First-principles data

rev-vdW-DF2 gives decomposition of adsorbed CoH(PF3)2 to adsorbed CoH(PF3) and adsorbed PF3 on the Co(0001) surface (remark: an earlier saddle may be higher; the saddle is mainly another motion than the bond's breaking) a d(Co–F) at the transition state for the bond being cleaved of 2.15 Å, a magnitude of the imaginary frequency at the transition state in the rigid-slab approximation of 20 cm-1, a q_Bader(ads) at the TS of -0.40 e and a ZPVE correction to the forward barrier height of -0.07 eV.
rev-vdW-DF2 predicts that the dissociation of adsorbed Co(PF3) into adsorbed Co and adsorbed PF3 on the mixed Al/Co-terminated CoAl(110) surface (remark: the saddle has no imaginary mode on a rigid slab; an earlier saddle may be higher; the saddle is mainly another motion than the bond's breaking) has a d(Co–F) at the transition state for the bond being cleaved of 2.19 Å, a q_Bader(ads) at the TS of -0.52 e and a ZPVE correction to the forward barrier height of 0.00 eV.